First-principles data

Task: estimate the TASK result for the C interstitial at SiO2/4H-SiC interfaces on the two polar faces (0.9 Å into the amorphous SiO2 from interface 1, the Si face, (0001), of 4H-SiC against SiO2, bonded to 1 C + 1 O + 1 Si at charge +2, bonded to 1 C + 2 Si at charge -2) (remark: one site in one model; shallow levels aren't counted; the defect moves or rebonds away from this site).
Answer: q(EF = E_VBM), 4H-SiC 1 e and most stable charge state when EF lies at the CBM of 4H-SiC -1 e